Computed values

harmonic transition-state theory on r2SCAN+rVV10//rev-vdW-DF2 predicts that the elementary step CCCHO* + * → CHCC* + O* on Mo(111) (remark: the same calculation in rev-vdW-DF2 missed its lab check on barriers) has a log10 k_fwd (s⁻¹) at 200 °C of 7.7, a log10 k_fwd (s⁻¹) at 300 °C of 8.7, a log10 k_fwd (s⁻¹) at 400 °C of 9.4 and a log10 of the site-normalized backward rate constant in s⁻¹ at unit coverages, 300 °C of -0.6.
DFT (PBEsol) predicts that cubic PtAg3 (space group Pm-3m) (remark: not checked against measurements) has a Fermi surface area (both spin channels included) of 31.4 Å⁻², an average carrier speed at the Fermi level of 9.98 ×10⁵ m/s and a density of states at the Fermi level of 0.365 states/(eV atom).
DFT (r2SCAN) predicts that an In atom (neighbours O at 2.14, 2.17, 2.17, 2.23, 2.30 and 2.35 Å; nearest metal Zn at 3.06 Å; 4.6 Å from the defect) at an O vacancy (charge +1; the missing O was bonded to 1 In and 3 Zn; nearest metals Zn at 1.9 Å, Zn at 1.9 Å, Zn at 2.5 Å, In at 2.6 Å and In at 3.3 Å) in amorphous In-Zn oxide (In:Zn = 1:3) (remark: not checked against measurements; a learned potential made the glass; it may ionize in a larger cell; this method's Ga and In couplings were 30 to 70% too small in two measured radicals; the isotropic part lacks core polarization; this form is never the stable one in HSE06) has an isotropic hyperfine constant A_iso of ¹¹⁵In of 80.1 MHz, an A_min(¹¹⁵In) (hyperfine principal value of smallest magnitude) of 79.4 MHz, a principal value of A(¹¹⁵In) with the second-largest magnitude of 79.6 MHz and a largest-magnitude principal value of the ¹¹⁵In hyperfine tensor of 81.2 MHz.
rev-vdW-DF2//r2SCAN+rVV10 predicts that tricarbonyl(2,3-dimethylbutadiene)ruthenium adsorbed on a full inhibitor layer of butanal (bound by butanal → C4H7O* + ½ H2; 3.8 per nm²), less one molecule per cell, on bare ruthenium(0001) (1.57 nm² of surface per supercell) (remark: not checked against measurements; it binds more strongly between the inhibitors) has a molecular ΔE_ads (negative for binding) of -0.70 eV.
r2SCAN-D4//ωB97X-D3(BJ) predicts that dissociative electron attachment to gas-phase SnCl4(NH3) yielding Cl⁻ and SnCl3(NH3) (remark: not checked against measurements) has a thermodynamic threshold (T = 0 K) of -0.25 eV.
LC-ωPBE-D3(BJ)/SMD//B3LYP-D4 gives the wet-etch step in which aqueous OH⁻ and N(CH3)4⁺ together break the Si-O bond of the SiO2 model Si(OH)2F-OSiH3 (extra explicit H2O: 3, etchant: 1 mol/L, preassociated, mechanism: associative) (remark: this method missed its lab check) a ΔG of the reactant complex vs. separated reactants (25 °C) of -27.7 kJ mol⁻¹, a G_rel of the 1st TS (Si–O formation with 2-fold H transfer, 25 °C, separated reactants as reference) of 26.4 kJ mol⁻¹, a Gibbs free energy of the intermediate (adduct) relative to the separated reactants at 25 °C of -27.2 kJ mol⁻¹, a Gibbs energy at 25 °C of the second transition state, where the silicon–oxygen bond breaks, referenced to infinitely separated reactants of 16.9 kJ mol⁻¹ and a free energy of the product complex with respect to the isolated reactants at 25 °C of -30.2 kJ mol⁻¹.
HSE06 on r2SCAN+rVV10 geometries predicts that zinc blende GaN with In on 8.33% of the cation sites (stress-free, one quasi-random Ga44In4N48 cell) (remark: not checked against measurements) has an energy relative to the wurtzite-type (B4) structure of 19.2 meV per formula unit.
r2SCAN-D4//ωB97X-D3(BJ) predicts that the gas-phase dissociative electron attachment e⁻ + Te(vinyl)Cl → TeCl⁻ + C2H3 (remark: not checked against measurements) has a thermodynamic threshold (T = 0 K) of 0.21 eV.
ωB97X-D3(BJ) predicts that the first-order saddle point along the gas-phase abstraction path from NbF5 + CH3 to NbF4 + CH3F (doublet reaction channel) has a Nb···F separation in the bond undergoing cleavage of 1.98 Å, a Mayer bond order of the breaking Nb–F bond of 0.59, a length of the forming C–F bond of 1.90 Å and a Mayer bond order (MBO) of the C–F bond being formed of 0.26.
ωB97X-V gives gaseous triplet RuH(OC6H5)(tmm)(CO)2 (tmm: trimethylenemethane) (remark: a species has a lower, rearranged form; a species is a high-lying triplet, not what would really form) a magnitude of the dipole moment of 3.37 D.
r2SCAN + T-matrix and Boltzmann transport predicts that the point defect Pt_Si in 4H-SiC (space group P63mc) (4H polytype, hexagonal silicon site, q = -1, 3 unpaired spins, without phonon-carrier scattering, orientation-averaged) (remark: this method missed its lab check on dopants that give free carriers; the defect's scattering is probably a little low; leaves out scattering by the defect's spin or reorientation) has a phononic thermal conductivity at 300 K with 1 × 10¹⁷ defects per cubic centimeter of 425 W/m-K, a k_L (300 K, defect conc. 1e18 cm⁻³) of 402 W/m-K, a lattice heat conductivity for 1 × 10¹⁹ defects per cubic centimeter at 300 K of 307 W/m-K and a κ_L at 300 K with 1 × 10²⁰ defects/cm³ of 136 W/m-K.
r2SCAN+rVV10//rev-vdW-DF2 predicts that cyclopentadienyl transfer from adsorbed Al(N(CH3)2)(Cp) to the Al/Sc-terminated Al3Sc(111) surface to leave adsorbed Al(N(CH3)2) (remark: the same calculation in rev-vdW-DF2 missed its lab check) has a transition-state energy relative to the adsorbed reactant of 0.58 eV.
r2SCAN+rVV10 gives the ligand transfer F* + Hhfac → hfac* + HF, which hands hfac to a top Al atom (originally bonded to 6 F) on alpha-AlF3 (01-12), 6-fold coordinated site (periodic surface cell, 1.92 nm² in area) a r(O-Al) at the TS, bond formed of 2.31 Å, a r(H-F) at the TS, bond formed of 0.98 Å, a H-O separation at the saddle point (bond broken in the reaction) of 1.46 Å, a F-Al separation at the saddle point (bond broken in the reaction) of 2.36 Å and a lower bound on the magnitude of the transition-state imaginary frequency of 143 1/cm.
PBE0-D3(BJ)//ωB97X-D3(BJ) predicts that the electron-induced heterolytic dissociation Pt(CO)3(PH3) → Pt(CO)2(PH3)⁻ + CO⁺ in the gas phase (remark: not checked against measurements) has a thermodynamic threshold (T = 0 K) of 13.97 eV.
DD-PBE0 on HSE06 geometries predicts that a nearest-neighbor In_Hf–V_O pair in baddeleyite-type HfO2 (0 charge state, spin-1/2, at the O site with 3 Hf neighbors at an average distance of 2.08 Å, near-C1 symmetry) (remark: this charge is never the stable one) has a spin population summed over all Hf atoms of 0.26 electrons, a spin population summed over all In atoms of 0.33 electrons and a spin population summed over all O atoms of 0.42 electrons.
a mean-field microkinetic model on optB88-vdW//rev-vdW-DF2 (worse than guessing on published processes) predicts that Ir grown on Ir(211) by thermal ALD from alternating exposures to (MeCp)Ir(cod) and H2 (doses: 10 Pa for 2 s then 100 Pa for 10 s, with 5 s purges, cod: 1,5-cyclooctadiene) (remark: this model missed its lab check; every site acts as a step edge in the model; the precursor already loosens a ligand as it lands; the model has no sink for the precursor's carbon, so any that stays limits growth; no sign that the precursor is stable) has a T_max of the ALD window (temperature scan from 50 to 400 °C) of 400 °C.
DFT (PBEsol) predicts that a single tungsten adatom at an A-type step, with its square microfacet, on Pt(111) (remark: the same calculation in r2SCAN+rVV10 missed its lab check on metal adatoms; one such structure, met by chance) has an atomic adsorption energy with respect to the isolated atom, once incorporated into or reconstructing the surface of -9.696 eV.
DFT (r2SCAN) predicts that the point defect Ni_Al in AlN (total magnetic moment 3 μB for q = 0 and 2 μB for q = -1) (remark: this method missed its lab check) has a (0/-) thermodynamic transition level above the valence band edge of 2.02 eV and a (0/-) thermodynamic transition level below the conduction band edge of 2.89 eV.
ωB97M-V without VV10//ωB97X-D3(BJ) predicts that gaseous GaMe2(SiCl3) (name: dimethyl(trichlorosilyl)gallium) has a permanent electric dipole moment of 3.10 D.
transition-state theory with Eckart tunneling on ωB97M-V//ωB97X-D3(BJ) predicts that the gas-phase ligand exchange Pt(MeCp)(CH3)3 + AlH3 → PtH(MeCp)(CH3)2 + AlH2(CH3) (remark: not checked against measurements) has a log10(k_∞/cm³ molecule⁻¹ s⁻¹) at 100 °C of -20.0, a log10(k_∞/cm³ molecule⁻¹ s⁻¹) at 200 °C of -18.9, a log10(k_∞/cm³ molecule⁻¹ s⁻¹) at 300 °C of -18.1 and a log10(k_∞/cm³ molecule⁻¹ s⁻¹) at 400 °C of -17.5.
ωB97M-V//ωB97X-D3(BJ) predicts that gaseous SiClBrI (name: bromochloroiodosilyl radical) has a Si-centred 3s character of the orbital holding the additional electron in the structurally relaxed anion of 26 %, a Si-centred 3p character of the orbital holding the additional electron in the structurally relaxed anion of 26 %, an I-centred 5p character of the orbital holding the additional electron in the structurally relaxed anion of 22 %, a Br-centred 4p character of the orbital holding the additional electron in the structurally relaxed anion of 14 %, a Cl-centred 3p character of the orbital holding the additional electron in the structurally relaxed anion of 9 % and an RMS orbital radius of the additional electron in the relaxed negative ion of 2.2 Å.
r2SCAN on r2SCAN+rVV10 geometries predicts that a C atom (in C5H9N2, which has no bond to the surface; bonded to H, C and N; one of 2 alike) of reacted 1,3-dimethylimidazol-2-ylidene (turned into C5H9N2 (with H from the slab, with no bond to the surface)) on α-cristobalite SiO2(101) with 4.9 single silanols per nm² (coverage 0.61 per nm²) (remark: other products may be lower) has a Q_Bader of C (ground state) of 0.49 e, a final-state partial charge on C from Bader analysis, including the charge of the core hole of -0.78 e and a Bader electrons gained by the adsorbate upon core-hole creation (overestimates the charge transfer) of 0.09.
DFT (r2SCAN) predicts that an H atom (neighbours Zn at 1.72 Å (which has 4 O), In at 1.79 Å (5 O); nearest O at 2.35 and 2.48 Å) at interstitial H (charge -1; as H on metal; nearest metals Zn at 1.7 Å, In at 1.8 Å, Zn at 2.8 Å, In at 2.8 Å and Ga at 2.9 Å) in InGaZnO4 (amorphous) (remark: such values missed their lab check, which had only other elements; a learned potential made the glass; usually not the lowest form at this charge) has a ²H quadrupole coupling constant C_Q of 0.080 MHz and a quadrupolar asymmetry parameter η_Q of 0.02.
harmonic transition-state theory on optB88-vdW//rev-vdW-DF2 gives TaH(CH3)3Cl(a) + H(a) → Ta(CH3)3Cl(a) + H2(a) on Al3Ta(110) (Al-terminated) (remark: the same calculation in rev-vdW-DF2 missed its lab check on barriers; the saddle is only one stage's, and another may be higher; DFT didn't follow the whole path) a log10(k_f/s⁻¹) at 200 °C, per site at unit coverages of 3.1, a log10(k_f/s⁻¹) at 300 °C, per site at unit coverages of 4.9, a log10(k_f/s⁻¹) at 400 °C, per site at unit coverages of 6.1 and a log10 of the site-normalized backward rate constant in s⁻¹ at unit coverages, 300 °C of 1.4.